First-principles data

HISS run on Cl on O's site in amorphous In-Ga-Zn oxide (In:Ga:Zn = 2:3:1) (remark: a learned potential made the glass; not checked against measurements; a lower hop is often missed; one hop doesn't show how mobile it is; the sites that gave a value needn't be typical) finished: SD of the lowest hop barrier over sites, Cl hopping at charge +1 = 0.49 eV